DFT results

Compound; Case; Theory; Remark; Result
non-crystalline In-Ga oxide of metal composition In:Ga = 2:1; "In atom (bonded to 7 O; 3.54 Å from the defect) at interstitial H (charge -1; as H on metal; nearest metals In at 2.0 Å, In at 2.0 Å, Ga at 3.0 Å, Ga at 3.2 Å and In at 3.5 Å)"; LAK on r2SCAN geometries; "such values missed their lab check, which had only other elements; a learned potential made the glass; usually not the lowest form at this charge; includes a lasting rearrangement of the glass"; nuclear quadrupole interaction constant C_Q(¹¹⁵In) 145 MHz
non-crystalline In–Ga–Zn oxide with [In]:[Ga]:[Zn] = 4:1:1; "In atom (neighbours O at 2.04, 2.09, 2.15 and 2.16 Å; H at 1.86 Å; nearest metal Ga at 3.15 Å; 1.86 Å from the defect) at interstitial H (charge -1; as H on metal; nearest metals In at 1.9 Å, In at 2.0 Å, In at 2.7 Å, In at 2.9 Å and In at 3.5 Å)"; HSE06 on r2SCAN geometries; "such values missed their lab check, which had only other elements; a learned potential made the glass; usually not the lowest form at this charge"; "nuclear quadrupole interaction constant C_Q(¹¹⁵In) 255 MHz; EFG tensor asymmetry 0.05"
non-crystalline In-Zn oxide of metal composition In:Zn = 5:1; In atom (bonded to 6 O at 2.09 to 2.35 Å), quenched structure 7, no defects; LAK on r2SCAN geometries; "such values missed their lab check, which had only other elements; a learned potential made the glass"; nuclear quadrupole interaction constant C_Q(¹¹⁵In) -164 MHz
non-crystalline In-Ga oxide of metal composition In:Ga = 3:1; "In atom (bonded to 5 O; to 6 O without the defect; 2.66 Å from the defect) at an O vacancy (charge 0; the missing O was bonded to 3 In and 1 Ga; nearest metals In at 1.7 Å, In at 2.0 Å, Ga at 2.4 Å, In at 2.7 Å and In at 3.6 Å)"; r²SCAN; "such values missed their lab check, which had only other elements; a learned potential made the glass"; "nuclear quadrupole interaction constant C_Q(¹¹⁵In) 216 MHz; EFG tensor asymmetry 0.70"